Q: What does r2SCAN+rVV10 give for monoclinic NbOIBr2 [C2]?
A: The elastic constant C44 is 10.3 GPa, the elastic constant C55 is 9.1 GPa, the elastic constant C66 is 9.0 GPa, the elastic constant C15 is -0.4 GPa, the elastic constant C25 is 1.3 GPa and the elastic constant C35 is 1.1 GPa.

Q: What does DFT (r2SCAN) give for monoclinic IrSiSe [P21/c]?
A: The elastic constant C11 is 264 GPa, the elastic constant C12 is 85.0 GPa, the elastic constant C13 is 92.6 GPa, the elastic constant C22 is 344 GPa, the elastic constant C23 is 85.9 GPa and the elastic constant C33 is 288 GPa.

Task: estimate the DFT (r2SCAN) result for monoclinic Al11CuLa [C2/m].
Answer: elastic constant C11 134 GPa, elastic constant C12 53.9 GPa, elastic constant C13 67.2 GPa, elastic constant C22 154 GPa, elastic constant C23 74.2 GPa and elastic constant C33 104 GPa

Q: What does DFT (r2SCAN) give for YRhAl11 [C2/m]?
A: The elastic constant C11 is 173 GPa, the elastic constant C12 is 64.1 GPa, the elastic constant C13 is 71.7 GPa, the elastic constant C22 is 184 GPa, the elastic constant C23 is 79.1 GPa and the elastic constant C33 is 121 GPa.